{"compound": "rhombohedral Cd₃HgS₂Se₂", "space_group": "R3m", "system": "ε_biax = -0.8% in the (11-20) plane", "method": "PET-OMat-S (machine-learned potential)", "V/N [Å³/atom]": 28.0}
{"compound": "monoclinic Ru₂Co₃Pd₂", "space_group": "C2/m", "method": "r2SCAN meta-GGA", "magnetic moment per atom [μB/atom]": 1.01}